Ni [P63/mmc], no spin by r2SCAN (remark: doubtful: it includes the strain energy of another functional's geometry) → energy relative to the ferromagnetic start 116.2 meV per Ni atom
NiWO₄ [Cmmm, no. 65], spins alternating (001) planes by LDA (remark: doubtful: it includes the strain energy of another functional's geometry) → energy relative to the ferromagnetic start 39.78 meV per Ni atom